Crystal  Case  Functional  Remark  O 1s XPS binding energy referred to the vacuum level of the surface before adsorption and calibrated to a single measured peak [eV]  ΔBE(O 1s) vs. the substrate peak [eV]  O 1s core-level shift from the substrate line (final-state part only) [eV]
pristine monoclinic HfO2(-111)  surface O atom (bonded to O and 2 Hf; 1.5 Å below the adsorbate-free surface's top heavy atom; one of 2 alike) beside reacted XeF2 (split into Xe (on Hf) and 2 × F (on Hf)), coverage 0.76 per nm²  r2SCAN ΔSCF on r2SCAN+rVV10 geometries  its lab check passed, but had no case like this; other products may be lower; less sure, as electrons probably drifted into a level that the hole pulls down  537.25  1.77  0.20